Computed values

1. CsKPt (Pnma): PBE magnetic moment per atom 0.0 μ_B/atom